Computed values

## 4H-SiC, B_C–F_i pair, 4H polytype, charge +1, Cs symmetry, local vibrational mode: the 2nd highest of 2, in a phonon gap
HSE06 at r2SCAN's lattice results
remark: its lab check passed, but had no case like this
harmonic wavenumber: 674 cm-1

## cubic BAs, Si_B–H_i pair, charge 0, C3v symmetry, local vibrational mode: the 2nd highest of 4, a bend or wag of H across its bond to Si, 2-fold degenerate
RPBE at r2SCAN's lattice results
harmonic wavenumber (64-site cell, one k-point): 1067 cm-1

## hydroxylated monoclinic HfO2(-111) slab carrying 2.3 bridging and 2.3 terminal OH groups per square nanometer, band of the O-H stretch of OH bonded to Hf (one mode per cell) at the reacting site before the step O-H* + TiCl4 → O-TiCl3* + HCl, 1.3 nm² cell
DFT (PBEsol) results
remark: such values missed their lab check in r2SCAN+rVV10
harmonic wavenumber: 3704 cm-1

## zinc-blende SiGe in No. 216, B_Ge–V_Si pair, an ordered alloy, charge -1, C3v symmetry, local vibrational mode: the 2nd highest of 3, in a phonon gap
RPBE at r2SCAN's lattice results
remark: its lab check passed, but had no case like this; the ground state's spin is unsure; another spin is lower in r2SCAN
harmonic wavenumber (64-site cell, one k-point): 277 cm-1

## zinc-blende ZnSe in No. 216, Al_Zn–V_Zn pair, charge -1, Cs symmetry, local vibrational mode: the 2nd highest of 3, mainly a stretch of Se-Al
DFT (r2SCAN) results
harmonic wavenumber: 336 cm-1
harmonic wavenumber (64-site cell, one k-point): 340 cm-1

## bare MgO(100), gain peak (mostly the antisymmetric deformation of CH3 bonded to N) in the infrared difference spectrum (after less before, reacting groups only, field normal to the surface, 20 cm-1 line width) of the step SiMe3(NMe2) → SiMe3* + NMe2*, 1.4 nm² cell
r2SCAN+rVV10 results
remark: such values missed their lab check in r2SCAN+rVV10; the product may have lower forms
harmonic wavenumber: 1503 cm-1

## amorphous SiO2 with 4.1 OH per nm², band of the Si-O stretch of OH bonded to Si (mixed with the bend of OH bonded to Si; motion of the slab's own bonds; the lower in wavenumber of 2 such; one mode per cell) at the reacting site after the step O-H* + SiCl4 → O-SiCl3* + HCl, 1.5 nm² cell
DFT (PBEsol) results
remark: such values missed their lab check in r2SCAN+rVV10; one small patch, and a learned potential made the glass; another conformer than in r2SCAN+rVV10; the product may have lower forms
harmonic wavenumber: 887 cm-1

## hydroxylated wurtzite ZnO(0001) slab carrying 5.6 bridging OH groups per square nanometer, band of the rock of CH3 bonded to Si (the 3rd highest in wavenumber of 3 such; one mode per cell) at the reacting site after the step O-H* + SiMe3(NMe2) → O-SiMe3* + HNMe2, 1.1 nm² cell
r2SCAN+rVV10 results
remark: such values missed their lab check in r2SCAN+rVV10; the slab has an unscreened polarization field; the product may have lower forms
harmonic wavenumber: 653 cm-1
harmonic wavenumber with D in place of H: 490 cm-1

## bare Ir(111) surface, band of the rock of CH3 bonded to Ir (2 modes per cell) at the reacting site after the step Pt(MeCp)Me3 → Pt(MeCp)Me2* + Me*, 1.0 nm² cell
DFT (PBEsol) results
remark: such values missed their lab check in r2SCAN+rVV10; other bonds also changed, which the equation doesn't show; the product may have lower forms
harmonic wavenumber (intensity-weighted mean): 727 cm-1

## α-quartz GeO2 in No. 152, H_i, charge +1, C1 symmetry, local vibrational mode: the 2nd highest of 3, a bend or wag of H across its bond to O
PBEsol at r2SCAN's lattice results
harmonic wavenumber: 1244 cm-1

## HfSiO4 in No. 141, P_Si–V_Hf pair, charge -3, C2v symmetry, local vibrational mode: the 2nd highest of 2
PBEsol at r2SCAN's lattice results
remark: its lab check passed, but had no case like this; may lie within the host's longitudinal optical band
harmonic wavenumber: 1131 cm-1

## bare Rh(111) surface, band of the skeletal bend at CH bonded to two C and Rh (mixed with the antisymmetric Rh-C stretch of CH bonded to two C and Rh; Rh-C stretch of CH bonded to two C and Rh; the 3rd highest in wavenumber of 3 such; one mode per cell) at the reacting site before the step C5H5* + H* → CpH (earlier: CpH dissociates at a bond to H), 1.0 nm² cell
DFT (PBEsol) results
remark: such values missed their lab check in r2SCAN+rVV10
harmonic wavenumber: 409 cm-1

## HfZrO4 in No. 7, N_O–Sc_Hf pair, polar orthorhombic phase, Hf and Zr in alternate (001) planes, charge +3, at a 3-fold site of O, C1 symmetry, local vibrational mode: the highest of 2
HSE06 at r2SCAN's lattice results
remark: its lab check passed, but had no case like this
harmonic wavenumber: 1203 cm-1

## monoclinic Ga2O3, Ti_Ga–H_i pair, charge +1, at a 6-fold site of Ga, C1 symmetry, local vibrational mode: the highest of 2, mainly a stretch of O-H
RPBE at r2SCAN's lattice results
remark: rough, as the stretch pulls hard on its neighbours
harmonic wavenumber: 3141 cm-1

## hydroxylated monoclinic ZrO2(001), with 7.5 bridging OH per nm², band of the bend of OH bonded to two Zr (the higher in wavenumber of 2 such; 3 modes per cell) at the reacting site after the step O-H* + SiMe3(NMe2) → O-SiMe3* + HNMe2, 1.1 nm² cell
r2SCAN+rVV10 results
remark: such values missed their lab check in r2SCAN+rVV10; the product may have lower forms
harmonic wavenumber (intensity-weighted mean): 1087 cm-1
harmonic wavenumber with D in place of H: 787 cm-1

## saturated AlN(10-10) with one Al–OH bond per topmost Al and one N–H bond per topmost N, band of the umbrella of CH3 bonded to N (6 modes per cell) at the reacting site after the step O-H* + Hf(NMe2)4 → O-Hf(NMe2)3* + HNMe2, 0.9 nm² cell
r2SCAN+rVV10 results
remark: noisy force constants; the product may have lower forms
harmonic wavenumber (intensity-weighted mean): 1438 cm-1
harmonic wavenumber with D in place of H: 1093 cm-1

## bare Mo(110) surface, band of the up-and-down vibration of H bonded to three Mo (mixed with the in-plane vibration of H bonded to three Mo; one mode per cell) at the reacting site after the step H2O → OH* + H* (H2O dissociates at a bond to H), 1.1 nm² cell
r2SCAN+rVV10 results
remark: such values missed their lab check in r2SCAN+rVV10; the product may have lower forms
harmonic wavenumber: 1269 cm-1
harmonic wavenumber with D in place of H: 898 cm-1

## Si(100)-(2×1) with the dangling bond of each dimer atom saturated by H, band of the bend of CH bonded to two C and Hf (mixed with the C-C stretch of CH bonded to two C and Hf; the 2nd highest in wavenumber of 6 such; 3 modes per cell) at the reacting site after the step Si-H* + Hf(MeCp)2Me(OMe) → Si-Hf(MeCp)2(OMe)* + CH4, 1.2 nm² cell
rev-vdW-DF2 results
remark: the product may have lower forms
harmonic wavenumber (intensity-weighted mean): 1217 cm-1

## cubic AlAs, V_As–H_i pair, charge 0, C2v symmetry, local vibrational mode: the 2nd highest of 7, a bend or wag of H across its bonds to Al and Al
RPBE at r2SCAN's lattice results
remark: the cell may be too small; may depend on the cell's size and k-points
harmonic wavenumber: 671 cm-1

## C in Fd-3m, interstitial C, charge -2, Cs symmetry, local vibrational mode: the highest of 3 found about its light atoms, mainly a stretch of C-C
RPBE at r2SCAN's lattice results
remark: the structure may be metastable in r2SCAN
harmonic wavenumber: 1862 cm-1

## bare Ru(0001) surface, band of the antisymmetric N-C stretch of CH3 bonded to N (mixed with the rock of CH3 bonded to N; one mode per cell) at the reacting site before the step NMe2* → NMe* + CH3* (earlier: NMe2 is adsorbed alone), 1.0 nm² cell
rev-vdW-DF2 results
remark: such values missed their lab check in r2SCAN+rVV10
harmonic wavenumber: 1105 cm-1

## a-InGaZnO4 with 6.9 surface OH sites per nm², gain peak (mostly the Si-H stretch of SiH3 bonded to O; the highest in wavenumber of 3 such) in the infrared difference spectrum (after less before, reacting groups only, field normal to the surface, 20 cm-1 line width) of the step O-H* + SiH3(NiPr2) → O-SiH3* + HNiPr2, 1.2 nm² cell
r2SCAN+rVV10 results
remark: such values missed their lab check in r2SCAN+rVV10; one small patch, and a learned potential made the glass; the product may have lower forms
harmonic wavenumber: 2231 cm-1

## bare InP(110) surface with no adsorbates, band of the antisymmetric C-H stretch of CH3 bonded to Si (6 modes per cell) at the reacting site after the step SiMe3(NMe2) → SiMe3* + NMe2*, 1.5 nm² cell
rev-vdW-DF2 results
remark: the product may have lower forms
harmonic wavenumber (intensity-weighted mean): 2998 cm-1

## h-BN in P63/mmc, Be on B's site next to interstitial H, at the measured lattice, charge 0, Cs symmetry, local vibrational mode: the only one, mainly a stretch of N-H
DFT (PBEsol) results
harmonic wavenumber: 3160 cm-1